First-principles data

formula  symmetry  experiment  method  result
F2Ge  P212121  -  HSE06+D3  ω_max(Γ) in HSE06 without LO-TO splitting 577 cm^-1; absolute Raman efficiency of the dominant line above 50 cm⁻¹ at the HSE06 level 54.8 10⁻⁹ per cm and steradian; area of the most intense Raman band as a percentage of the total spectral area (HSE06) 22 %; HSE06-calculated total Raman efficiency S_tot for shifts above 50 cm⁻¹ without LO lines 250.7 10⁻⁹ per cm and steradian; position of the strongest Raman peak (HSE06) 496 cm^-1
SbTaTiW  Pmmm  -  r²SCAN  density 12.81 g/cm3; energy above the convex hull of competing phases 207 meV atom⁻¹; cohesive energy 5.92 eV atom⁻¹; total density of states (TDOS) at E_F 0.35 per eV per atom
Zn6ScHfN6  P-3m1  -  r²SCAN  density 7.19 g/cm3; energy above the convex hull of competing phases 119 meV atom⁻¹; cohesive energy 3.97 eV atom⁻¹; total density of states (TDOS) at E_F 0.15 per eV per atom
Ra2ZrSi2O8  C2/m  -  HSE06  calculated smallest direct gap 5.96 eV; calculated E_g^SOC 5.76 eV
BaGeSn  Pnma  -  r²SCAN  bulk modulus B 25 GPa
MnPtGa  F-43m  saturation moment per atom = 1.06 μB (C1_b half-Heusler)  r²SCAN  net magnetization 0.0 μB per atom
Al12Li4Mg12Y  I-43m  -  r²SCAN  net magnetization 0.0 μB per atom
AgAlF5OTl  Imma  -  HSE06  calculated smallest direct gap 2.11 eV
AsPRu  Pmn21  -  r²SCAN  E_f -0.6 eV atom⁻¹
Cr2F8Pd  P-1  -  r2SCAN+U  net magnetization 0.0 μB per atom
AsLiO5Pt  P-1  -  HSE06  calculated band gap 3.7 eV
Na2VO3  Cmc21  -  r2SCAN+U  density 3.29 g/cm3; energy above the convex hull of competing phases 30 meV atom⁻¹